Task: estimate the MS-PBEl result for a neutral vacancy on the F sublattice (V(F)) in Fr2HgF6 [Fm-3m] (36-atom host supercell, chemical potentials taken from the elemental phases) (remark: doubtful: it includes the strain energy of another functional's geometry).
Answer: formation energy 0.28 eV

Task: estimate the BEEF-vdW result for a neutral vacancy on the Te sublattice (V(Te)) (site 7 of 7) in TiMo3STe7 [Pm] (24-atom host supercell, chemical potentials taken from the elemental phases) (remark: doubtful: it includes the strain energy of another functional's geometry).
Answer: formation energy 2.49 eV